* perovskite-type SrTiO₃ co-doped on the Ti sublattice with 1 Sc and 1 Nb per 8 formula units, minimum-energy configuration among those examined, symmetry P1, at zero applied stress: r2SCAN+rVV10 (remark: not checked against measurements; functionals give different space groups) computed energy gap 2.24 eV
* perovskite-type SrTiO₃ co-doped on the Ti sublattice with 1 Ga and 1 Ta per 8 formula units, lowest arrangement found, stress-free, space group R3: DD-PBE0 on r2SCAN+rVV10 geometries (remark: not checked against measurements) computed energy gap 3.54 eV
* polar orthorhombic ZrO₂ (space group Pca2_1) with 3.12% of the cations replaced by Al and 1.56% of the anions replaced by F, stress-free, Zr₃₁AlO₆₃F SQS supercell, one configuration: HSE06 (remark: not checked against measurements) computed energy gap (counting any defect levels) 5.60 eV
* Pca2₁ ZrO₂ with Y on 3.12% and Ta on 3.12% of the cation sites, stress-free, Zr₃₀YTaO₆₄ SQS supercell, one configuration: LDA (remark: not checked against measurements) computed energy gap (counting any defect levels) 3.63 eV
* B1-phase Ga₀.₇₅Sc₀.₂₅N with Gd occupying 8.33% of cation sites, stress-free, Ga₃₂Sc₁₂Gd₄N₄₈ SQS supercell, one configuration: LDA (remark: the same calculation in HSE06 missed its lab check; 4f levels left out) computed energy gap (counting any defect levels) 1.41 eV
* vacancy-compensated Mg-doped Pca2₁ ZrO₂, Mg on 3.12% of cation sites and vacancies on 1.56% of O sites, (001) layer under equibiaxial strain of -2%, one Zr₃₁MgO₆₃ special quasi-random cell, domain-wall-free switching with interchange of spacer and polar sublayers: HSE06 on r2SCAN+rVV10 geometries computed energy gap (at the transition state) 5.34 eV
* B1-phase ZnO with Be occupying 8.33% of cation sites, stress-free, Zn₄₄Be₄O₄₈ SQS supercell, one configuration: HSE06 on r2SCAN+rVV10 geometries (remark: this method missed its lab check) computed energy gap (counting any defect levels) 2.92 eV
* wurtzite AlN co-doped with Ca (12.5% of cation sites) and Zr (12.5% of cation sites), zero external stress, single Al₃₆Ca₆Zr₆N₄₈ SQS cell, lowest-lying free (unconstrained) switching path found, 48-f.u. cell: HSE06 on r2SCAN+rVV10 geometries computed energy gap (at the transition state) 3.22 eV
* polar orthorhombic (Pca21) HfO2 with Zr on 50% of the cation sites, with the dopants filling adjacent cation planes in turn, normal to the polar phase's c axis, stress-free, Hf16Zr16O64 cell: HSE06 on r2SCAN+rVV10 geometries computed energy gap (counting any defect levels) 5.63 eV
* zinc blende GaN with Mg on 8.33% of the cation sites and Nb on 4.17% of the cation sites, stress-free, one quasi-random Ga42Mg4Nb2N48 cell: HSE06 on r2SCAN+rVV10 geometries (remark: this method missed its lab check) computed energy gap (counting any defect levels) 2.55 eV
* Al-doped antipolar orthorhombic Pbca Hf₀.₅Zr₀.₅O₂ with 6.25% Al on the cation sites and 1.56% charge-compensating O vacancies on the O sites, Hf₁₅Zr₁₅Al₂O₆₃ SQS supercell, one configuration, matched to the polar phase's (111) plane at -1% biaxial strain, own lowest-energy orientation: HSE06 on r2SCAN+rVV10 geometries (remark: not checked against measurements) computed energy gap (counting any defect levels) 5.22 eV
* polar orthorhombic (Pca21) ZrO2 with Ba on 3.12% of the cation sites and compensating vacancies on 1.56% of the O sites, clamped to the polar phase's (111) plane at +3% biaxial strain, in its own lowest orientation, one quasi-random Zr31BaO63 cell: HSE06 on r2SCAN+rVV10 geometries (remark: not checked against measurements) computed energy gap (counting any defect levels) 5.29 eV